compound & space group & case & theory & remark & result & expt. \\
\hline
Ag3Au & #194 & - & r²SCAN+SOC & - & formation energy per atom -0.05 eV atom⁻¹ & - \\
Ta4Ni3 & #191 & - & DFT (PBEsol) & - & average volume per atom 14.3 A^3/atom & - \\
BaSrPtBr & P21/m & - & r²SCAN+SOC & - & formation energy per atom -1.45 eV atom⁻¹ & - \\
calcium fluoride & #136 & - & DFT (PBEsol) & - & energy relative to the fluorite phase 63.63 meV atom⁻¹ & - \\
rhombohedral germanium monotelluride & - & +0.75% shear strain between [0001] and [1-100] & AM05 & without LO-TO splitting & top zone-centre optical mode 123 cm^-1 & unstrained GeTe (rhombohedral, R3m): highest zone-centre phonon 122 cm⁻¹ (A1 mode, Raman) \\
Nb2IrCu & #123 & - & DFT (PBEsol) & - & average volume per atom 15.2 A^3/atom & - \\
NbMoS2Se2 & P-6m2 & - & rVV10 & - & formation energy per atom -0.89 eV atom⁻¹ & - \\
Nb3CuRh2 & #12 & - & PET-OMat-S (machine-learned potential) & - & formation energy per atom -0.24 eV atom⁻¹ & - \\
δ-AuSn & P63/mmc & -0.5% uniaxial strain along [11-20] & HSE06 hybrid DFT & - & electronic DOS in a window of about ±0.2 eV centered on the Fermi energy 0.304 states/eV per atom; average v_F 12.61 10⁵ m/s & - \\
InAlPAs & #17 & - & DFT (PBEsol) & without LO-TO splitting & top zone-centre optical mode 391 cm^-1 & - \\
NbWTe4 & #10 & - & HSE06 hybrid DFT & doubtful: it includes the strain energy of another functional's geometry & formation energy per atom -0.19 eV atom⁻¹ & - \\
Co2Ni4In2BC & #139 & - & DFT (PBEsol) & without LO-TO splitting & top zone-centre optical mode 745 cm^-1 & - \\
Ba2PtO4 & #55 & - & r²SCAN+rVV10 & - & average volume per atom 15.9 A^3/atom & - \\
Sc4GaAlN6 & #38 & - & HSE06 hybrid DFT & - & formation energy per atom -1.54 eV atom⁻¹ & - \\
h-boron nitride & - & -2.4% biaxial strain in the (0001) plane & rev-vdW-DF2 & - & E_strain 37.03 meV atom⁻¹; mean biaxial stress (tension positive) -29.00 GPa & - \\
Ti2ZnAl & #139 & - & MACE-MPA-0 (machine-learned potential) & - & C44 114.5 GPa; polycrystalline Poisson's ratio ν (Hill average) 0.271; polycrystalline P-wave velocity 6.514 km/s; shear sound speed (polycrystalline) 3.649 km/s; Debye temperature Θ_D from the average sound velocity 481.4 K & - \\
VGa & #63 & on the lattice of TaGa & DFT (PBEsol) & - & electronic DOS in a window of about ±0.2 eV centered on the Fermi energy 0.543 states/eV per atom; average v_F 2.349 10⁵ m/s & - \\
MgHfNi4 & F-43m & - & vdW-DF-C09 & - & formation energy per atom -0.42 eV atom⁻¹ & - \\
MgLaCu2 & #225 & +2.4% biaxial strain in the (111) plane & optB88-vdW & doubtful: the result may have an error that comes from the set-up or the analysis & lowest zone-center optical phonon frequency (negative if imaginary) 70.17 cm^-1 & - \\
Hf3MnO & #221 & - & r2SCAN meta-GGA & - & formation energy per atom -1.04 eV atom⁻¹ & - \\
WPd3 & #194 & - & r2SCAN meta-GGA & - & electronic DOS in a window of about ±0.2 eV centered on the Fermi energy 0.725 states/eV per atom & - \\
CaMg & Pm-3m & - & BEEF-vdW & - & electronic DOS in a window of about ±0.2 eV centered on the Fermi energy 0.903 states/eV per atom; average v_F 5.660 10⁵ m/s; direction-averaged Drude plasma frequency 5.648 eV; direction-averaged ρλ 10.89 10⁻¹⁶ Ω m² & - \\
PrOF & #129 & - & MS-B86bl & - & calculated bandgap energy 0.23 eV & - \\
HfNbN2 & #187 & 3 + 3 superlattice & r2SCAN meta-GGA & - & bulk resistivity at room temperature 65.4 uOhm cm & - \\